{"compound": "LiAl2Se3I", "space_group": "Cm", "method": "r2SCAN, of the electrons alone, at long wavelengths", "optical anisotropy Δn": 0.126, "refractive index (RI)": 2.149}
{"compound": "NaBP2O7", "space_group": "Pcca", "method": "r2SCAN, of the electrons alone, at long wavelengths", "optical anisotropy Δn": 0.023, "refractive index (RI)": 1.463}
{"compound": "Cs2TeI6", "space_group": "Fm-3m", "method": "r2SCAN, of the electrons alone, at long wavelengths", "optical anisotropy Δn": 0.000, "refractive index (RI)": 2.285}
{"compound": "NaIn(CO3)2", "space_group": "C2/c, #15", "method": "HSE06, of the electrons alone, at long wavelengths", "optical anisotropy Δn": 0.184, "refractive index (RI)": 1.617}
{"compound": "Sc2(CN2)3", "space_group": "C2/m", "method": "r2SCAN, of the electrons alone, at long wavelengths", "optical anisotropy Δn": 0.747, "refractive index (RI)": 2.099}
{"compound": "KPt2S3", "space_group": "R-3m", "method": "r2SCAN, of the electrons alone, at long wavelengths", "optical anisotropy Δn": 1.133, "refractive index (RI)": 2.773}
{"compound": "BeGa2Te4", "space_group": "I-4, #82", "method": "r2SCAN, of the electrons alone, at long wavelengths", "optical anisotropy Δn": 0.014, "refractive index (RI)": 2.996}
{"compound": "ordered GaSb0.5P0.5", "space_group": "P-4m2, #115", "method": "HSE06, of the electrons alone, at long wavelengths", "optical anisotropy Δn": 0.037, "refractive index (RI)": 3.390}
{"compound": "orthorhombic lanthanum tantalate", "method": "r2SCAN, of the electrons alone, at long wavelengths", "optical anisotropy Δn": 0.063, "refractive index (RI)": 2.171}
{"compound": "lithium tetrafluoroborate", "space_group": "Cmcm, #63", "method": "r2SCAN, of the electrons alone", "optical anisotropy Δn": 0.002, "refractive index (RI)": 1.365}
{"compound": "LiAu2PS4", "space_group": "I222, #23", "method": "r2SCAN, of the electrons alone", "optical anisotropy Δn": 0.361, "refractive index (RI)": 2.320}
{"compound": "AcOBr", "space_group": "P4/nmm", "method": "r2SCAN, of the electrons alone, at long wavelengths", "optical anisotropy Δn": 0.031, "refractive index (RI)": 2.031}
{"compound": "Hg2SCN", "space_group": "P-1, #2", "method": "r2SCAN, of the electrons alone", "optical anisotropy Δn": 1.882, "refractive index (RI)": 3.009}
{"compound": "beryllium metaphosphate", "space_group": "P4_32_12, #96", "method": "r2SCAN, of the electrons alone, at long wavelengths", "optical anisotropy Δn": 0.007, "refractive index (RI)": 1.565}
{"compound": "Te2SeO7", "space_group": "P-1, #2", "method": "r2SCAN, of the electrons alone, at long wavelengths", "optical anisotropy Δn": 0.127, "refractive index (RI)": 1.898}
{"compound": "lead bromide iodide", "space_group": "P2_1/m, #11", "method": "r2SCAN, of the electrons alone, at long wavelengths", "optical anisotropy Δn": 0.323, "refractive index (RI)": 2.257}